Calculations on H2 adsorbed on a full inhibitor layer of 2,2,6,6-tetramethyl-3,5-heptanedione (enol) (bound by Hthd → C11H19O2* + ½ H2; 1.9 per nm²) on clean Ru(0001) (1.57 nm² periodic slab, gas held at 10 Pa) with transition-state theory on rev-vdW-DF2//r2SCAN+rVV10 (remark: r2SCAN+rVV10 missed its lab check on layers' densities and losses) yield a log10 of the equilibrium fractional coverage by the intact molecule at 250 °C, ignoring reactions of -6.0.
Calculations on the reaction HfCl4 → HfCl3* + Cl* (opening one of the surface's Si-O bonds) on dehydrated surface of amorphous SiO2 bearing strained, exposed Si centers and 1.4 free OH groups per square nanometer (1.45 nm² periodic slab, gas held at 10 Pa) with transition-state theory on optB88-vdW//r2SCAN+rVV10 (remark: r2SCAN+rVV10 missed its lab check on sticking probabilities; a higher saddle may lie on the way; one patch of a glass that a learned potential made; the slab has a lower form) yield a log10 of the site-normalized net reaction rate in s⁻¹ at 150 °C, with competing channels neglected of 4.2, a log10 of the site-normalized net reaction rate in s⁻¹ at 250 °C, with competing channels neglected of 4.1, a log10 of the site-normalized net reaction rate in s⁻¹ at 350 °C, with competing channels neglected of 4.1 and a log10 of the site-normalized net reaction rate in s⁻¹ at 450 °C, with competing channels neglected of 4.0.
Calculations on trichloro(cyclopentadienyl)hafnium adsorbed on a full inhibitor layer of aniline (bound by aniline + OH* → C6H6N* + H2O; 4.2 per nm²), less one molecule per cell, on amorphous HfO2 surface with an OH density of 6.7 nm⁻² (surface cell area 1.19 nm²) with optB88-vdW//r2SCAN+rVV10 (remark: not checked against measurements; one patch of a glass that a learned potential made) yield a non-dissociative adsorption energy (negative if bound) of -0.95 eV.
Calculations on the reaction Hf(MeCp)2Me(OMe) → Hf(MeCp)2Me* + OMe* (Hf(MeCp)2Me(OMe) = methoxo(methyl)bis(methylcyclopentadienyl)hafnium) on bare C54-TiSi2(001) (1.57 nm² cell) with optB88-vdW//r2SCAN+rVV10 (remark: not checked against measurements; other bonds change too; the slab has a lower form) yield a reaction energy to the adsorbed products relative to the separated reactants (annealed surface) of -1.98 eV.
Calculations on the reaction Ru(EtCp)(NC4H4) → C11H12NRu* + H* (by C-H scission; Ru(EtCp)(NC4H4) = (ethylcyclopentadienyl)(pyrrolyl)ruthenium) on amorphous MoO3 with an OH density of 4.1 nm⁻², as a model of native Mo oxide (1.46 nm² periodic slab, gas held at 10 Pa) with transition-state theory on HSE06-D3(BJ)//r2SCAN+rVV10 (remark: r2SCAN+rVV10 missed its lab check on sticking probabilities; an upper limit; from a constrained structure, not a true saddle; its electronic state is in doubt; one patch of a glass that a learned potential made; with estimated vibrations) yield a log10 of the site-normalized net reaction rate in s⁻¹ at 150 °C, with competing channels neglected of -29.3, a log10 of the site-normalized net reaction rate in s⁻¹ at 250 °C, with competing channels neglected of -23.3, a log10 of the site-normalized net reaction rate in s⁻¹ at 350 °C, with competing channels neglected of -19.8 and a log10 of the site-normalized net reaction rate in s⁻¹ at 450 °C, with competing channels neglected of -17.3.
With r2SCAN+rVV10, we obtain for Si(NCO)4 adsorbed on a full inhibitor layer of aniline (bound by aniline → C6H6N* + ½ H2; 2.6 per nm²) on clean Mo(110) (surface cell area 1.54 nm²) a shortest oxygen–hydrogen distance, from the molecule to an inhibitor of 2.30 Å, an elevation of the precursor's Si above the highest non-hydrogen atom of the undisturbed layer of 3.8 Å and a total Bader charge of the adsorbed molecule of -0.04 e.
Calculations on the reaction HfCp(OMe)3 → C8H13HfO3* + H* (by C-H scission; HfCp(OMe)3 = (cyclopentadienyl)trimethoxohafnium) at a full inhibitor layer of butanethiol (bound by BuSH → C4H9S* + ½ H2; 6.1 per nm²), less one molecule per cell, on clean W(110) (surface cell area 1.48 nm²) with rev-vdW-DF2//r2SCAN+rVV10 (remark: not checked against measurements; an unconfirmed saddle; the inhibitors move aside, over an unknown barrier; the reference layer relaxed to a lower form) yield a transition-state energy relative to the separated reactants of 1.66 eV, a transition-state energy relative to the adsorbed state of 2.30 eV and a ΔETS, inhibited minus uninhibited surface, each at its best site of 4.33 eV.
With r2SCAN+rVV10, we obtain for the reaction Co(CO)2* + H2 → CoH(CO)2* + H* (with that H on an atom that held the fragment) on TiN(111), with a full layer of O in the places of the next N, and H on one O in three, carrying the product of O-H* + CoCp(CO)2 → O-Co(CO)2* + CpH (0.93 nm² cell) (remark: the precursor's own reaction is doubtful) a bond distance of the new H-O bond in the final state of 1.04 Å and a bond distance of the new Co-H bond in the final state of 1.59 Å.
With rev-vdW-DF2//r2SCAN+rVV10, we obtain for the reaction [C6H5O]* + MoCl5 → Cl* + [C6H5O]MoCl4 at a full inhibitor layer of phenol (bound by phenol → C6H5O* + H*; 1.7 per nm²), less one molecule per cell, on amorphous Si3N4 surface with 4.3 NH2 nm⁻² and 4.3 NH nm⁻² (surface cell area 1.16 nm²) (remark: not checked against measurements; from a constrained structure, not a true saddle; its edge-sharing tetrahedra may be unusually reactive; one patch of a glass that a learned potential made; the slab has a lower form) a transition-state energy relative to the separated reactants of 0.80 eV.
Calculations on the reaction O-H* + InMe3 → O-InMe2* + CH4 (InMe3 = trimethylindium) at a full inhibitor layer of (dimethylamino)trimethylsilane (bound by SiMe3(NMe2) + H* → SiC3H9* + C2H7N; 2.7 per nm²) on amorphous Al2O3 surface with an OH density of 7.2 nm⁻² (1.11 nm² periodic slab, gas held at 10 Pa) with transition-state theory on r2SCAN+rVV10 (remark: not checked against measurements; one patch of a glass that a learned potential made; the separated products may be too high; the slab has a lower form; with estimated vibrations) yield an Arrhenius-form activation energy for release of the gaseous product from the surface at 250 °C of 0.21 eV, a lg(A/s⁻¹), desorption of the gaseous product, T = 250 °C of 14.7 and a log10[k_des(product) (s⁻¹)] at 250 °C of 12.7.
With transition-state theory on r2SCAN+rVV10, we obtain for bis(ethylcyclopentadienyl)ruthenium adsorbed on a full inhibitor layer of (dimethylamino)trimethylsilane (bound by SiMe3(NMe2) + H* → SiC3H9* + C2H7N; 2.8 per nm²), less one molecule per cell, on wurtzite CoO(0001) with 5.7 bridging OH per nm² (a model of cobalt's native oxide) (1.40 nm² cell, gas at 10 Pa) (remark: not checked against measurements; with estimated vibrations) a log10 of the equilibrium fractional coverage by the intact molecule at 250 °C, ignoring reactions of -5.3.
With transition-state theory on HSE06-D3(BJ)//r2SCAN+rVV10, we obtain for the reaction O-H* + Ru(tmm)(CO)3 → O-Ru(CO)3(tmm·H)* (Ru(tmm)(CO)3 = tricarbonyl(trimethylenemethane)ruthenium) on GaN(0001) surface terminated by OH on three quarters of the top Ga and by H2O on the remaining quarter (1.05 nm² periodic slab, gas held at 10 Pa) (remark: r2SCAN+rVV10 missed its lab check on sticking probabilities; includes a surface proton's move; other bonds change too; the polar slab has an unscreened field; the slab has a lower form; with estimated vibrations) a log10 of the backward rate constant (s⁻¹) at 250 °C of 6.1.
With transition-state theory on optB88-vdW//r2SCAN+rVV10, we obtain for the reaction [C4H9S]* + Hf(MeCp)2Me2 → Me* + [C4H9S]Hf(MeCp)2Me (Hf(MeCp)2Me2 = dimethylbis(methylcyclopentadienyl)hafnium) at a full inhibitor layer of butanethiol (bound by BuSH → C4H9S* + ½ H2; 6.1 per nm²), less one molecule per cell, on clean Cu(111) (1.48 nm² periodic slab, gas held at 10 Pa) (remark: not checked against measurements; an inhibitor lifts off the surface, over an unknown barrier; from a constrained structure, not a true saddle; with estimated vibrations) a common logarithm of the forward reaction rate coefficient (per second, from the adsorbed state) at 250 °C of -25.1.
Calculations on the reaction MoCl5 → MoCl4(Cl)* + Cl* (in which the surface's Si-Cl bond parts, with what it took from the surface in brackets) on Cl-passivated Si(100)-2×1 with each dimer atom bonded to one Cl (surface cell area 1.18 nm²) with optB88-vdW//r2SCAN+rVV10 (remark: r2SCAN+rVV10 missed its lab check on barriers) yield a transition-state energy relative to the adsorbed state of 0.72 eV and a transition-state energy relative to the separated reactants of 0.21 eV.
Calculations on tetrakis(dimethylamido)hafnium adsorbed on a full inhibitor layer of butylphosphonic acid (bound by BuPO3H2 + OH* → PC4H10O3* + H2O; 1.4 per nm²) on amorphous WO3 with an OH density of 4.1 nm⁻², as a model of native W oxide (1.46 nm² periodic slab, gas held at 10 Pa) with transition-state theory on r2SCAN+rVV10 (remark: not checked against measurements; one patch of a glass that a learned potential made; with estimated vibrations) yield a log10 of the equilibrium fractional coverage by the intact molecule at 250 °C, ignoring reactions of -7.1.
Calculations on the reaction Mo(PhEt)2 → Mo(PhEt)* + PhEt (Mo(PhEt)2 = bis(ethylbenzene)molybdenum) on amorphous InGaZnO4 surface with an OH density of 6.9 nm⁻² (surface cell area 1.16 nm²) with rev-vdW-DF2//r2SCAN+rVV10 (remark: r2SCAN+rVV10 missed its lab check on barriers; a lower path may exist; an electron probably moves on adsorption; crowded by its periodic images; one patch of a glass that a learned potential made; the slab has a lower form) yield a transition-state energy relative to the adsorbed state of 1.52 eV.
With transition-state theory on r2SCAN+rVV10, we obtain for MoO2Cl2 adsorbed on a full inhibitor layer of butanethiol (bound by BuSH → C4H9S* + ½ H2; 7.0 per nm²), less one molecule per cell, on bare Rh(111) (0.99 nm² cell) (remark: not checked against measurements; r2SCAN+rVV10's magnetism here may be an artefact; the reference layer relaxed to a lower form; with estimated vibrations) an Arrhenius activation energy for molecular desorption (400 °C) of 0.55 eV, a log10 of the pre-exponential for desorption of the adsorbed molecule without reaction, in s⁻¹, at 400 °C of 16.4, a log10[k_des,mol (s⁻¹)] at 250 °C of 11.1, a log10[k_des,mol (s⁻¹)] at 400 °C of 12.3 and a log10[k_des,mol (s⁻¹)] at 550 °C of 13.0.
Calculations on bis(ethylcyclopentadienyl)ruthenium adsorbed on a full inhibitor layer of bis(dimethylamino)dimethylsilane (bound by SiMe2(NMe2)2 + H* → SiC4H12N* + C2H7N; 1.9 per nm²) on native-oxide model for ruthenium consisting of a disordered RuO2 layer on Ru(0001) with 3.8 OH per square nanometre (surface cell area 1.57 nm²) with transition-state theory on r2SCAN+rVV10 (remark: not checked against measurements; one patch of a glass that a learned potential made; with estimated vibrations) yield an Arrhenius activation energy for molecular desorption (250 °C) of 0.71 eV, a log10 of the pre-exponential for desorption of the adsorbed molecule without reaction, in s⁻¹, at 250 °C of 18.2, a log10[k_des,mol (s⁻¹)] at 150 °C of 9.7, a log10[k_des,mol (s⁻¹)] at 250 °C of 11.4 and a log10[k_des,mol (s⁻¹)] at 350 °C of 12.5.
With r2SCAN+rVV10, we obtain for bis(ethylcyclopentadienyl)ruthenium adsorbed on a full inhibitor layer of aniline (bound by aniline → aniline*; 1.3 per nm²) on clean Ir(111) (surface cell area 1.59 nm²) a minimum H(molecule)–Ir(surface) distance of 2.37 Å, an elevation of the precursor's Ru above the highest non-hydrogen atom of the undisturbed layer of 2.3 Å and a total Bader charge of the adsorbed molecule of -0.06 e.
With RPBE//r2SCAN+rVV10, we obtain for the reaction Ru(EtCp)2 → Ru(EtCp)* + EtCp* (Ru(EtCp)2 = bis(ethylcyclopentadienyl)ruthenium) on distorted cubic TaN(100), bare (surface cell area 1.54 nm²) (remark: not checked against measurements; a structure isn't fully relaxed; its electronic state is in doubt; the ideal slab's distortion is peculiar to this cell) a reaction energy to the adsorbed products relative to the separated reactants (annealed surface) of 0.31 eV.